Formula & Symmetry & Method & Result \\
\hline
ordered Sr$_{0.25}$Ca$_{0.75}$TiO$_{3}$ & Pm & r2SCAN shifted to the HSE06 gap & refractive index at long wavelengths 2.22; electronic permittivity 4.93; refractive index at 589 nm 2.30; birefringence at long wavelengths 0.009; birefringence at 589 nm 0.011; Abbe number 20 \\
MgCu$_{5}$Al$_{2}$ & I4$_{1}$/amd & r2SCAN & volume 12.9 Å³ per atom \\
CaMnFeC$_{2}$ & I$\bar{4}$m2 & r2SCAN & mean Bader charge (Ca) 1.42 e; mean Bader charge (Mn) 0.87 e; mean Bader charge (Fe) 0.54 e; mean Bader charge (C) -1.41 e \\
YPt$_{2}$In$_{7}$ & I4/mmm & r2SCAN & formation energy -0.53 eV per atom \\
La$_{4}$CSeS$_{2}$ & P2/m & r2SCAN+rVV10 & wavelength (dip in reflectance) 550 nm; reflectance (dip in reflectance) 15 % \\
YbAl2Si2 & P-3m1 & r2SCAN & resistivity times mean free path along worst axis 40.2 ×10⁻¹⁶ Ω m² \\
Sc$_{2}$NiRh & P4/mmm & r2SCAN & reflectance (450 nm) 32 %; reflectance (550 nm) 35 %; reflectance (633 nm) 51 %; reflectance (650 nm) 53 % \\
Li2UF6 & P-31m & r2SCAN+U & electrons per atom (filled shells, U 6d) 1.1; band centre from the valence band top (filled shells, U 6d) -5.72 eV; electrons per atom (filled shells, U 5f) 2.6; band centre from the valence band top (filled shells, U 5f) -1.15 eV; electrons per atom (filled shells, F 2p) 5.6; band centre from the valence band top (filled shells, F 2p) -4.84 eV \\
Sc3GaB4 & Pmmm & r2SCAN & states at the Fermi level per eV per atom of its element (Sc 3d) 0.49; states at the Fermi level per eV per atom of its element (Ga 4s) 0.012; states at the Fermi level per eV per atom of its element (Ga 4p) 0.13; states at the Fermi level per eV per atom of its element (B 2p) 0.12 \\
Cs$_{3}$ZnBr$_{5}$ & I4/mcm & r2SCAN+rVV10 & mean Bader basin volume (Cs) 38.6 Å³; mean Bader basin volume (Zn) 13.5 Å³; mean Bader basin volume (Br) 41.9 Å³ \\
Mo$_{2}$Ni$_{3}$Si Laves phase & - & r2SCAN & elastic constant (C11) 434 GPa; elastic constant (C12) 153 GPa; elastic constant (C13) 172 GPa; elastic constant (C33) 496 GPa; elastic constant (C44) 139 GPa \\
Ti3IrAl2N & Fd-3m & r2SCAN & formation energy -1.19 eV per atom \\
La$_{3}$Pd$_{2}$Ag$_{3}$ & Cmcm & r2SCAN & field gradient Vzz (Pd) -11.1 ×10²¹ V/m²; field gradient's asymmetry (Pd) 0.88; quadrupole coupling size (Pd) 177 MHz; highest NQR line (Pd) 47.8 MHz \\
ErIrGe2 & Immm & r2SCAN & states at the Fermi level per eV per atom of its element (Er 5d) 0.37; states at the Fermi level per eV per atom of its element (Ir 5d) 0.30; states at the Fermi level per eV per atom of its element (Ge 4s) 0.021; states at the Fermi level per eV per atom of its element (Ge 4p) 0.18 \\
Cu$_{2}$MnBr$_{8}$ & P$\bar{1}$ & r2SCAN+U+rVV10 & energy above hull 67 meV/atom; density 4.53 g/cm³ \\
Cu$_{2}$CdSnTe$_{2}$Se$_{2}$ & Fmm2 & HSE06 + SOC & electron effective mass 0.12 electron masses \\